Computed values

Crystal  Space group  Case  Functional  Remark  Defect formation energy [eV]
Pd5BiSe  P4/mmm  neutral Pd-on-Bi antisite, 28-atom cell, from the pure elements  TM  doubtful: it includes the strain energy of another functional's geometry  1.4